First-principles data

SiBiTe3 in P-31m
functional: TASK
average electron effective mass: 0.34 m0

InAl2SbAs2 in P3m1, No. 156
functional: DFT-r2SCAN
average electron effective mass: 0.09 m0

Rb2BiSbO4 in C2
functional: DFT (LDA)
average electron effective mass: 0.79 m0

Pb2ClF5 in I4mm, No. 107
functional: vdW-DF
remark: doubtful: it relaxed to a cell whose proportions differ from the given one's by over 8%
average electron effective mass: 2.88 m0

Li3VTe4 in P-43m, No. 215
functional: LMBJ
average electron effective mass: 2.46 m0

Ba2SrCaTe4 in I4/mmm, No. 139
functional: WC
remark: doubtful
average electron effective mass: 0.37 m0

CaMgTe2 in R-3m, No. 166
functional: WC
average electron effective mass: 0.32 m0

Mg2CdZnTe4 in Pmm2
functional: DFT (LDA)
average electron effective mass: 0.11 m0

SnHf4O9 in C2
functional: r2SCAN+rVV10
average electron effective mass: 1.63 m0

Mg6ZnO7 in I4/mmm, No. 139
functional: DFT (LDA)
average electron effective mass: 0.41 m0

CsNa4Cl5 in Immm, No. 71
functional: DFT-r2SCAN
average electron effective mass: 0.43 m0

Sr2SnPbO6 in Cm, No. 8
functional: r2SCAN+rVV10
average electron effective mass: 0.37 m0

ZnTa2O6 (zinc tantalate) in P42/mnm, No. 136
functional: AM05
average electron effective mass: 0.92 m0

HfZrSn2O8 in Immm
functional: r2SCAN+D3(BJ)-ATM
average electron effective mass: 0.38 m0

Rb2InBiBrCl5 in P1
functional: DFT-r2SCAN
average electron effective mass: 0.53 m0

CuAgCdSnS4 in I-4
functional: PBEsol+D3(BJ)+U
average electron effective mass: 0.07 m0